HfNiSi3 in P2/m, +0.8% biaxial strain in the (100) plane; vdW-DF-cx; electronic DOS in a window of about ±0.2 eV centered on the Fermi energy 0.193 states/eV per atom
PbSiC2 in #25, keeping the SnSiC2 lattice; optB88-vdW; electronic DOS in a window of about ±0.2 eV centered on the Fermi energy 0.298 states/eV per atom
Ti2MoSi2 in P4/mbm; PBEsol+SOC; electronic DOS in a window of about ±0.2 eV centered on the Fermi energy 0.422 states/eV per atom
Ta3NbW2Ag2 in Pmm2; r2SCAN+rVV10; electronic DOS in a window of about ±0.2 eV centered on the Fermi energy 0.821 states/eV per atom
Mo4Co3Ir in #25, at 4 GPa; DFT-PBEsol; electronic DOS in a window of about ±0.2 eV centered on the Fermi energy 0.904 states/eV per atom
Hf4BC3 in Pm-3m; DFT (LDA); electronic DOS in a window of about ±0.2 eV centered on the Fermi energy 0.259 states/eV per atom
La2Zn5Al3 in #115, at 4.5 GPa; AM05 (remark: doubtful); electronic DOS in a window of about ±0.2 eV centered on the Fermi energy 0.384 states/eV per atom
Cu6SbSn in #187; DFT-PBEsol; electronic DOS in a window of about ±0.2 eV centered on the Fermi energy 0.238 states/eV per atom
MgAu2Ga in #225, keeping the MgAu2Al lattice; DFT (LDA); electronic DOS in a window of about ±0.2 eV centered on the Fermi energy 0.291 states/eV per atom
MoB in I41/amd, at 6 GPa; DFT-PBEsol; electronic DOS in a window of about ±0.2 eV centered on the Fermi energy 0.318 states/eV per atom
TiRh2Ga in #225; r2SCAN+SOC; electronic DOS in a window of about ±0.2 eV centered on the Fermi energy 0.775 states/eV per atom
Hf3Rh in #63, keeping the Ti3Rh lattice; r2SCAN+SOC; electronic DOS in a window of about ±0.2 eV centered on the Fermi energy 0.686 states/eV per atom
CuTi2Sb3 in P-4m2, +5.4% shear strain between [100] and [001]; DFT-HSE06; electronic DOS in a window of about ±0.2 eV centered on the Fermi energy 0.382 states/eV per atom
MoNi7 in #187, biaxial ε_∥ = +0.5%, (0001) plane; DFT-HSE06; electronic DOS in a window of about ±0.2 eV centered on the Fermi energy 0.541 states/eV per atom; energy difference ΔE with respect to the unstrained lattice 0.703 meV atom⁻¹; mean in-plane normal stress in the tension-positive convention 2.045 GPa
Si2Te in Cmcm; rVV10; electronic DOS in a window of about ±0.2 eV centered on the Fermi energy 0.180 states/eV per atom
Hg2Sn2STe3 in Pmmm; GAM; electronic DOS in a window of about ±0.2 eV centered on the Fermi energy 0.446 states/eV per atom
Co5Ge in #65; BEEF-vdW; electronic DOS in a window of about ±0.2 eV centered on the Fermi energy 1.248 states/eV per atom; DOS spin polarization near E_F -67.75 %; largest single-site spin moment (m_max) 1.531 Bohr magnetons
CV2 in #164, biaxial ε_∥ = -2%, (11-20) plane; v2-sregTM (remark: doubtful: the average over energy may be far from the value at the Fermi level itself, and can even change the other way); electronic DOS in a window of about ±0.2 eV centered on the Fermi energy 0.457 states/eV per atom
Rh7Co in Fm-3m; PBEsol+SOC (remark: not the ground state); electronic DOS in a window of about ±0.2 eV centered on the Fermi energy 1.373 states/eV per atom; largest single-site spin moment (m_max) 1.843 Bohr magnetons; maximum magnitude of the site-projected orbital moment 0.092 Bohr magnetons
purple plague (gold dialuminide) in #225, shear strain of +4.5% between the [001] and [110] directions; rMS-RPBEl; electronic DOS in a window of about ±0.2 eV centered on the Fermi energy 0.302 states/eV per atom; average electron speed at the Fermi level 10.67 10⁵ m/s; energy difference ΔE with respect to the unstrained lattice 5.563 meV atom⁻¹; shear stress σ_s 2.388 GPa
Hf3Zr3GaBi2 in P-62m, +1.5% biaxial strain in the (11-20) plane; DFT-r2SCAN; electronic DOS in a window of about ±0.2 eV centered on the Fermi energy 0.335 states/eV per atom; energy difference ΔE with respect to the unstrained lattice 5.681 meV atom⁻¹; mean in-plane normal stress in the tension-positive convention 2.717 GPa
CoAg in #166; optB86b-vdW+SOC; electronic DOS in a window of about ±0.2 eV centered on the Fermi energy 1.148 states/eV per atom; largest single-site spin moment (m_max) 1.718 Bohr magnetons; maximum magnitude of the site-projected orbital moment 0.092 Bohr magnetons
B2 TaRu in Pm-3m, at 4.5 GPa; LDA (VWN); electronic DOS in a window of about ±0.2 eV centered on the Fermi energy 1.541 states/eV per atom; average electron speed at the Fermi level 3.486 10⁵ m/s
RhCoAl2 in Fm-3m; rSCAN; electronic DOS in a window of about ±0.2 eV centered on the Fermi energy 0.344 states/eV per atom; average electron speed at the Fermi level 4.039 10⁵ m/s
trigonal BaSi2 in P-3m1, +1.6% uniaxial strain along [11-20], other dimensions held; DFT-r2SCAN; electronic DOS in a window of about ±0.2 eV centered on the Fermi energy 0.285 states/eV per atom; average electron speed at the Fermi level 5.681 10⁵ m/s; energy difference ΔE with respect to the unstrained lattice 2.126 meV atom⁻¹; stress along the uniaxial loading direction (positive for tension) 1.797 GPa
NbVRu4Zn2 in #123; DFT-r2SCAN; electronic DOS in a window of about ±0.2 eV centered on the Fermi energy 0.572 states/eV per atom
Na2Hg2CaBi2 in #166, biaxial ε_∥ = +1%, (0001) plane; r2SCAN+SOC; electronic DOS in a window of about ±0.2 eV centered on the Fermi energy 0.342 states/eV per atom
ordered Cu2Te0.5Se2.5 in #87; rev-vdW-DF2; electronic DOS in a window of about ±0.2 eV centered on the Fermi energy 0.514 states/eV per atom
LaPdGeN in #129; DFT-PBEsol; electronic DOS in a window of about ±0.2 eV centered on the Fermi energy 0.380 states/eV per atom
HfTiS3Se in #6; DFT (LDA); electronic DOS in a window of about ±0.2 eV centered on the Fermi energy 0.089 states/eV per atom
Ti7Bi in #139; TASK; electronic DOS in a window of about ±0.2 eV centered on the Fermi energy 0.995 states/eV per atom
NbPt5Zn2 in #139; DFT (LDA); electronic DOS in a window of about ±0.2 eV centered on the Fermi energy 0.415 states/eV per atom